Within HSE06, C on Si's site next to a vacancy of O in α-quartz SiO2 in P3221 (charge -1, spin 1/2, about C1 symmetry, nucleus: O with 1 C at 1.35 Å and 1 Si at 1.69 Å, 1.35 Å from the atom with the most spin) is found to have an isotropic ¹⁷O HFCC of -29.0 MHz, a ¹⁷O dipolar hyperfine coupling T (A∥ = a$_{iso}$ + 2T) of -18.4 MHz, an eQV_zz/h at the ¹⁷O nucleus of -9.16 MHz, a η$_Q$ of 0.30, a N↑ − N↓ in the atom's Voronoi cell of 0.098 electrons and a N$_s$↑ − N$_s$↓ in the atom's PAW sphere of 0.003 electrons.
Within PBEsol on HSE06 geometries, the Ru$_{\mathrm{Hf}}$ defect in monoclinic HfO$_2$ (charge +2, spin 1, about C1 symmetry, nucleus: O with 1 Ru at 1.91 Å and 2 Hf at 2.19 Å, 1.91 Å from the atom with the most spin) is found to have an isotropic ¹⁷O HFCC of -3.84 MHz, a ¹⁷O dipolar hyperfine coupling T (A∥ = a$_{iso}$ + 2T) of -12.7 MHz, an eQV_zz/h at the ¹⁷O nucleus of -5.65 MHz and a N↑ − N↓ in the atom's Voronoi cell of 0.228 electrons.